Simulation summary

We ran SOGGA on PbGe11Si2 (space group R3m) and found that its DOS near E$_F$ (about ±0.4 eV) is 0.115 states/eV per atom.
When CoNi3GeSi3 (space group R3) is calculated with PBEsol, the incompressibility is 200 GPa.
When tetragonal Si$_2$W$_3$ (space group P4/mbm) (in the unit cell of Nb$_3$Si$_2$) is calculated with PET-OMat-S (machine-learned potential), the incompressibility is 146 GPa.
When trigonal sodium hexafluorohafnate (space group P-31m) is calculated with PBEsol, the shear modulus (VRH average) is 23.57 GPa, the E$_{Hill}$ is 60.16 GPa, the elastic constant C$_{11}$ is 67.01 GPa, the elastic constant C$_{12}$ is 26.36 GPa, the elastic constant C$_{13}$ is 36.89 GPa and the elastic constant C$_{33}$ is 71.57 GPa.
We ran r2SCAN+rVV10 on NbWTe4 (space group Cm) and found that its average of the 3 shortest interatomic distances from the Te site is 2.765 Å.
We ran rVV10 on rhombohedral nickel diselenide (space group R-3m) (in the unit cell of NiS$_2$) and found that its average nearest-neighbor distance is 2.359 Å and its average of the 3 shortest interatomic distances from the Se site is 2.359 Å.
We ran HSE06@PBE on cubic lutetium fluoride (space group Pm-3m) (ε_[001] = -1.2%, uniaxial) and found that its theoretical band gap E$_g$ is 9.22 eV.
When CoOF (space group P41212) (spins 90° spiral) is calculated with PBEsol, the net magnetic moment μ is 0.00 μB/atom.
When UPt (space group Cmcm) (+3.6% biaxial strain in the (001) plane) is calculated with PBEsol (remark: doubtful: a label or description may not fit the structure that was computed; without LO-TO splitting), the ω$_{max}$(Γ) is 139 cm⁻¹.
When monoclinic iridium pernitride (space group P2$_1$/c) (biaxial ε$_∥$ = -0.75%, (100) plane) is calculated with TM, the theoretical minimum vertical band gap is 0.977 eV.
We ran BEEF-vdW on trigonal Co$_4$Nb$_2$Pt$_3$ (space group P-3m1) and found that its theoretical band gap E$_g$ is 0.00 eV.
We ran PBEsol+DMFT on cubic palladium diselenide and found that its largest lasting magnetic moment of any d shell in the paramagnetic regime is 0.088 μ_B, its maximum instantaneous local moment of a d shell is 0.893 μ_B and its quasiparticle mass renormalization is 1.104.